Computed values

1. Br diffusion in the Rh bulk: r2SCAN (remark: this method missed its lab check) Br_Rh–V_Rh pair migration barrier 2.19 eV